{"compound": "rock-salt ScP", "space_group": "Fm-3m", "method": "GGA-PBE", "ρ_calc [g/cc]": 3.369, "average nearest-neighbour interatomic distance [Å]": 2.655, "a-axis length [Å]": 5.310, "average of the 6 shortest interatomic distances from the P site [Å]": 2.655, "experiment": "density 3.364 g/cm³ (X-ray), a = 5.313 Å (NaCl type, powder)"}
{"compound": "ordered AlSe0.5S0.5", "space_group": "P63mc", "method": "PBE+D3(BJ)", "ρ_calc [g/cc]": 2.985, "average nearest-neighbour interatomic distance [Å]": 2.382, "a-axis length [Å]": 3.636, "c lattice constant [Å]": 16.03, "average of the 4 shortest interatomic distances from the Al site [Å]": 2.428}
{"compound": "B2 NiAl", "space_group": "Pm-3m", "system": "-0.8% uniaxial strain along [001]", "method": "GGA-PBE", "ρ_calc [g/cc]": 5.885, "average nearest-neighbour interatomic distance [Å]": 2.504, "minimum first-shell distance around Ni [Å]": 2.504, "first-shell Ni bond distance (max.) [Å]": 2.504, "strain averaged over the two transverse directions [%]": 0.335, "experiment": "unstrained NiAl (Pm-3m): density 5.86 g/cm³"}
{"compound": "Zr2Au2In", "space_group": "P4/mbm", "method": "GGA-PBE", "ρ_calc [g/cc]": 10.96, "average nearest-neighbour interatomic distance [Å]": 2.830, "a-axis length [Å]": 7.636, "c lattice constant [Å]": 3.593, "average of the 9 shortest interatomic distances from the Au site [Å]": 2.901}